PBEsol predicts that monoclinic lithium magnesium tin selenide (Li2MgSnSe4) (P2/m, no. 10) has a V/N of 20.4 A^3/atom.

PBEsol predicts that tetragonal Ba2SbH (P4/nmm, no. 129) has a directional harmonic mean hole mass ⟨1/mh*⟩⁻¹ of 0.273 m_e, a G_Hill of 21.49 GPa, a Young's modulus E in the Hill approximation of 53.07 GPa, an elastic stiffness c11 of 63.07 GPa and an elastic stiffness c12 of 18.61 GPa.

PBEsol gives rhombohedral thallium gallium aluminum nitride (Tl2Ga2AlN5) (R3m, no. 160) a K0 of 147 GPa.

r2SCAN+rVV10 gives orthorhombic boron nitride (BN) (Fmm2, no. 42) (at a pressure of 1 GPa) a distance from nitrogen to the furthest atom in its first coordination sphere of 1.443 Å and a dilatation ΔV/V of -2.328 %.

PET-OMat-S (machine-learned potential) gives WAs2 (C2/m) (+2.4% biaxial strain in the (010) plane) an energy difference ΔE with respect to the unstrained lattice of 16.59 meV atom⁻¹ and an average in-plane stress (σxx + σyy)/2 (tensile > 0) of 6.081 GPa.

PBEsol+SOC predicts that CoB2O4 (C2/c) (remark: not the ground state) has a highest spin magnetic moment among all atomic sites of 2.600 μ_B and a maximum absolute local orbital moment of 0.141 μ_B.

r2SCAN predicts that GaBiS2 (P2/c) (remark: doubtful: it includes the strain energy of another functional's geometry) has an E_f of -0.53 eV/atom.

PBEsol gives trigonal Al3P2As (P3m1, no. 156) a computed Eg of 1.21 eV.

PBEsol predicts that orthorhombic ZnGaNO (Pmc2_1, no. 26) has a frequency of the lowest Γ-point optical mode (negative values denote imaginary frequencies) of 105.7 cm⁻¹, a direction-averaged lattice contribution to the thermal conductivity at 300 K of 37.46 W/(m K) and an average κL at 300 K (isotopically pure) of 39.12 W/(m K).

PBEsol predicts that monoclinic copper yttrium aluminum oxide (Cu3YAl2O6) (C2/m, no. 12) has a K0 of 156 GPa.

PBE0 predicts that cubic Mg2GeSe4 (Fd-3m, no. 227) (at a pressure of 3 GPa) has a computed min. direct gap of 0.980 eV. Experiment gives Mg2GeSe4 (orthorhombic, Pnma) at ambient pressure a band gap of 2.02 eV (single crystal).

r2SCAN gives orthorhombic Nb-W-Al compound NbWAl (Imma, no. 74) a V/N of 16.5 A^3/atom.

PET-MAD-S 1.6 (machine-learned potential) gives B5P2AsSb2 (R3m) an elastic stiffness c44 of 98.31 GPa, a Poisson's ratio (Voigt–Reuss–Hill average) of 0.180, a theoretical Vickers hardness (Hv, empirical model) of 16.55 GPa, a longitudinal sound speed in the polycrystalline material of 7.528 km/s, an isotropic aggregate VS of 4.702 km/s and a Debye temperature ΘD from the average sound velocity of 631.7 K.

PBEsol gives hexagonal Ti-Ir-Pd-Al compound Ti3Ir2PdAl3 (P-62m, no. 189) a DOS near EF (about ±0.2 eV) of 0.409 states/eV per atom, a G_Hill of 83.67 GPa, a Young's modulus E in the Hill approximation of 217.4 GPa, an elastic stiffness c11 of 302.2 GPa, an elastic stiffness c12 of 145.4 GPa and an elastic stiffness c13 of 125.0 GPa.

r2SCAN gives VW2C2N (Amm2) a ρ of 12.84 g/cm3, a nearest-neighbor distance averaged over all atoms of 2.147 Å, a lattice parameter along the a axis of 2.784 Å, a unit-cell parameter b of 8.571 Å, a cell parameter along the c axis of 4.948 Å and a ⟨dNN⟩ (V site, 6-fold coordination) of 2.138 Å.

MS2 predicts that Be5Pt (F-43m) (-2.4% biaxial strain in the (001) plane) has a V/N of 8.5 A^3/atom.